compound, system, functional, remark, decimal logarithm of diffusivity D in m²·s⁻¹ at T = 25 °C, decimal logarithm of diffusivity D in m²·s⁻¹ at T = 100 °C, decimal logarithm of diffusivity D in m²·s⁻¹ at T = 400 °C
one additional C atom incorporated in an amorphous Ta4N5 matrix, "average over structural realizations, tunnelling omitted", PBEsol + harmonic transition-state theory on rescaled r2SCAN geometries and vibrations, "not checked against measurements; the glass itself settled at a site, which makes this unsure; for H in metallic glasses such barriers are mostly above the measured ones; a learned potential made the glass; may be off by several orders of magnitude", -59.2, -48.6, -30.0